Simulation summary

Calculations on SrAu5Si2Bi (P4/mmm) with DFT (r2SCAN) yield an interband ε2 (0.5 eV) of 35, an interband ε2 (0.75 eV) of 25, an interband ε2 (1 eV) of 13, an interband ε2 (1.25 eV) of 12, an interband ε2 (1.5 eV) of 18 and an interband ε2 (2 eV) of 29.
Calculations on Zn3PdSr2 (Pmm2) with DFT (r2SCAN) yield an interband ε2 (3 eV) of 4.7 and an interband ε2 (5 eV) of 2.9.